| Formula | Space group | System | Functional | Fermi velocity averaged over the Fermi surface [×10⁵ m/s] |
|---|---|---|---|---|
| LaPd2Ga3 | P6/mmm | r2SCAN structure | r²SCAN | 8.19 |
| B2 YCd | - | r2SCAN structure | HSE | 6.24 |
| Ba₂MgIr₄Ge₄ | Cmcm | r2SCAN structure, axes b < a < c | r²SCAN + SOC | 2.45 |
| RhSn₂ | Cmce | r2SCAN structure, axes b < c < a | r²SCAN | 6.66 |